First-principles data

Calculations on LaPd$_{3}$Si in Imma, #74 with r²SCAN yield a mean atoms-in-molecules (AIM) basin volume for La of 21.8 Å^3, a mean atoms-in-molecules (AIM) basin volume for Pd of 20.7 Å^3 and a mean atoms-in-molecules (AIM) basin volume for Si of 14.0 Å^3. Calculations on BiGa$_{2}$La$_{6}$ in Immm, #71 with r²SCAN yield a mean atoms-in-molecules (AIM) basin volume for La of 31.1 Å^3, a mean atoms-in-molecules (AIM) basin volume for Ga of 30.2 Å^3 and a mean atoms-in-molecules (AIM) basin volume for Bi of 46.5 Å^3. Calculations on AgLa$_{2}$Zn in Pmm2, #25 with r²SCAN yield a mean atoms-in-molecules (AIM) basin volume for La of 25.1 Å^3, a mean atoms-in-molecules (AIM) basin volume for Ag of 29.0 Å^3 and a mean atoms-in-molecules (AIM) basin volume for Zn of 26.4 Å^3. With r²SCAN+rVV10, we obtain for AgCs$_{2}$I$_{6}$Sc in Fm$\bar{3}$m, #225 a mean atoms-in-molecules (AIM) basin volume for Cs of 41.3 Å^3, a mean atoms-in-molecules (AIM) basin volume for Ag of 20.0 Å^3, a mean atoms-in-molecules (AIM) basin volume for Sc of 11.4 Å^3 and a mean atoms-in-molecules (AIM) basin volume for I of 48.2 Å^3. Calculations on La$_{4}$MgY$_{3}$ in P4/mmm, #123 with r²SCAN yield a mean atoms-in-molecules (AIM) basin volume for La of 36.3 Å^3, a mean atoms-in-molecules (AIM) basin volume for Y of 35.0 Å^3 and a mean atoms-in-molecules (AIM) basin volume for Mg of 29.7 Å^3. With r²SCAN+rVV10, we obtain for Bi$_{5}$Sc$_{6}$Te in C2/m, #12 a mean atoms-in-molecules (AIM) basin volume for Sc of 12.7 Å^3, a mean atoms-in-molecules (AIM) basin volume for Bi of 40.5 Å^3 and a mean atoms-in-molecules (AIM) basin volume for Te of 39.1 Å^3. Calculations on AlCa$_{2}$CuO$_{5}$ in Ima2, #46 with r²SCAN yield a mean atoms-in-molecules (AIM) basin volume for Ca of 11.3 Å^3, a mean atoms-in-molecules (AIM) basin volume for Cu of 7.5 Å^3, a mean atoms-in-molecules (AIM) basin volume for Al of 3.6 Å^3 and a mean atoms-in-molecules (AIM) basin volume for O of 14.2 Å^3. Calculations on Ga$_{2}$Mg$_{2}$Pd$_{3}$ in C2/m, #12 with r²SCAN yield a mean atoms-in-molecules (AIM) basin volume for Mg of 5.7 Å^3, a mean atoms-in-molecules (AIM) basin volume for Pd of 21.9 Å^3 and a mean atoms-in-molecules (AIM) basin volume for Ga of 16.5 Å^3. Calculations on Nb$_{6}$Ta$_{2}$Ti in C2/m, #12 with r²SCAN yield a mean atoms-in-molecules (AIM) basin volume for Ti of 11.8 Å^3, a mean atoms-in-molecules (AIM) basin volume for Ta of 20.1 Å^3 and a mean atoms-in-molecules (AIM) basin volume for Nb of 18.2 Å^3. Calculations on CuLa$_{2}$Pd$_{2}$ in Immm, #71 with r²SCAN yield a mean atoms-in-molecules (AIM) basin volume for La of 22.9 Å^3, a mean atoms-in-molecules (AIM) basin volume for Pd of 23.1 Å^3 and a mean atoms-in-molecules (AIM) basin volume for Cu of 19.3 Å^3. With r²SCAN+U, we obtain for MgMn$_{2}$O$_{12}$Si$_{4}$ in C2, #5 a mean atoms-in-molecules (AIM) basin volume for Mg of 5.1 Å^3, a mean atoms-in-molecules (AIM) basin volume for Mn of 7.8 Å^3, a mean atoms-in-molecules (AIM) basin volume for Si of 2.8 Å^3 and a mean atoms-in-molecules (AIM) basin volume for O of 14.5 Å^3. Calculations on LaCu3Si2 in C2/m with r²SCAN yield a mean atoms-in-molecules (AIM) basin volume for La of 21.7 Å^3, a mean atoms-in-molecules (AIM) basin volume for Cu of 13.5 Å^3 and a mean atoms-in-molecules (AIM) basin volume for Si of 17.9 Å^3. With r²SCAN, we obtain for AlCa$_{2}$Ge$_{4}$Zn$_{3}$ in P$\bar{4}$m2, #115 a mean atoms-in-molecules (AIM) basin volume for Ca of 14.7 Å^3, a mean atoms-in-molecules (AIM) basin volume for Zn of 16.6 Å^3, a mean atoms-in-molecules (AIM) basin volume for Al of 10.6 Å^3 and a mean atoms-in-molecules (AIM) basin volume for Ge of 26.4 Å^3. Calculations on Ce$_{2}$PS in I4$_{1}$/amd, #141 with r²SCAN yield a mean atoms-in-molecules (AIM) basin volume for Ce of 21.5 Å^3, a mean atoms-in-molecules (AIM) basin volume for P of 30.8 Å^3 and a mean atoms-in-molecules (AIM) basin volume for S of 28.0 Å^3. With r²SCAN, we obtain for GeHfPd$_{5}$ in P4/mmm, #123 a mean atoms-in-molecules (AIM) basin volume for Hf of 12.4 Å^3, a mean atoms-in-molecules (AIM) basin volume for Pd of 17.3 Å^3 and a mean atoms-in-molecules (AIM) basin volume for Ge of 13.2 Å^3. With r²SCAN, we obtain for Ca5Zn6 in Cmmm a mean atoms-in-molecules (AIM) basin volume for Ca of 16.5 Å^3 and a mean atoms-in-molecules (AIM) basin volume for Zn of 32.0 Å^3. Calculations on AlAu$_{4}$LaMg$_{2}$ in R$\bar{3}$m, #166 with r²SCAN yield a mean atoms-in-molecules (AIM) basin volume for La of 22.8 Å^3, a mean atoms-in-molecules (AIM) basin volume for Mg of 6.2 Å^3, a mean atoms-in-molecules (AIM) basin volume for Au of 29.6 Å^3 and a mean atoms-in-molecules (AIM) basin volume for Al of 8.0 Å^3. Calculations on F$_{3}$InTl in I4/mmm, #139 with r²SCAN yield a mean atoms-in-molecules (AIM) basin volume for Tl of 29.4 Å^3, a mean atoms-in-molecules (AIM) basin volume for In of 17.6 Å^3 and a mean atoms-in-molecules (AIM) basin volume for F of 14.7 Å^3. With r²SCAN+rVV10, we obtain for Br$_{4}$MgRb$_{2}$ in I4/mmm, #139 a mean atoms-in-molecules (AIM) basin volume for Rb of 29.3 Å^3, a mean atoms-in-molecules (AIM) basin volume for Mg of 5.8 Å^3 and a mean atoms-in-molecules (AIM) basin volume for Br of 40.7 Å^3. Calculations on AgGa$_{12}$Zn$_{3}$ in C2/m, #12 with r²SCAN yield a mean atoms-in-molecules (AIM) basin volume for Ag of 19.4 Å^3, a mean atoms-in-molecules (AIM) basin volume for Zn of 15.9 Å^3 and a mean atoms-in-molecules (AIM) basin volume for Ga of 17.8 Å^3. Calculations on Ag$_{9}$La$_{11}$Pd$_{4}$ in Cmmm, #65 with r²SCAN yield a mean atoms-in-molecules (AIM) basin volume for La of 24.0 Å^3, a mean atoms-in-molecules (AIM) basin volume for Pd of 24.8 Å^3 and a mean atoms-in-molecules (AIM) basin volume for Ag of 29.0 Å^3. With r²SCAN+rVV10, we obtain for BaIrAs in P213 a mean atoms-in-molecules (AIM) basin volume for Ba of 26.0 Å^3, a mean atoms-in-molecules (AIM) basin volume for Ir of 26.2 Å^3 and a mean atoms-in-molecules (AIM) basin volume for As of 21.8 Å^3. Calculations on Zr2AuAl in P4/mmm with r²SCAN yield a mean atoms-in-molecules (AIM) basin volume for Zr of 16.4 Å^3, a mean atoms-in-molecules (AIM) basin volume for Au of 23.6 Å^3 and a mean atoms-in-molecules (AIM) basin volume for Al of 20.8 Å^3. Calculations on Al$_{4}$Gd$_{4}$O$_{11}$ in Pm, #6 with r²SCAN yield a mean atoms-in-molecules (AIM) basin volume for Gd of 14.1 Å^3, a mean atoms-in-molecules (AIM) basin volume for Al of 4.9 Å^3 and a mean atoms-in-molecules (AIM) basin volume for O of 11.8 Å^3.